Computed values

Crystal & Symmetry & Functional & Share of the lattice thermal conductivity that is tunnelling between modes at 300 K by the Boltzmann equation in r2SCAN [%] & Ratio of the best direction's lattice thermal conductivity to the worst's at 300 K by the Boltzmann equation in r2SCAN & Lattice thermal conductivity in its worst direction at 300 K by the Boltzmann equation in r2SCAN [W/(m K)] & Mean width of the phonons, as a share of their frequency, at 300 K by the Boltzmann equation in r2SCAN [%] & Mean lattice thermal conductivity in r2SCAN at 300 K [W/(m K)] \\
\hline
hexagonal scandium gallium oxide ScGaO$_3$ & No. 185 & Boltzmann equation in r2SCAN & 6.00 & 1.04 & 12.85 & 1.70 & 13.0 \\